DFT results

At the SevenNet-0 (machine-learned potential) level, Rb2ZnF2I2 (#139) shows a G_VRH of 5.82 GPa, a modulus of elasticity (Hill average) of 15.18 GPa, a second-order elastic constant C11 of 26.42 GPa, a second-order elastic constant C12 of 24.49 GPa, a second-order elastic constant C13 of 4.48 GPa and a second-order elastic constant C33 of 14.03 GPa.
According to optB86b-vdW, CsPbCoH6 (#8) (remark: doubtful) has a reciprocal of the direction-averaged inverse hole effective mass of 3.059 m0.
According to hybrid DFT (HSE06), Mg2TiO4 (#74) (under 8 GPa pressure) has a volume per atom of 10.2 A^3/atom.
At the DFT (r2SCAN) level, MgGeS3 (#15) shows an average Ge-site bond length (4 nearest neighbors) of 2.228 Å.